First-principles data

formula  space group  system  theory  remark  surface energy [J/m2]
AuCu2Sn3  P-3m1  (10-10) surface, 3.6 Å film  r²SCAN  -  0.64
Ca2ZnO3  No. 36  (110) slab, film thickness 11.2 Å  SevenNet-l3i5+D3(BJ) (machine-learned potential)  doubtful: the cells may differ in a second way, such as a distortion that only some of them made, so their differences needn't come from the stated change  1.50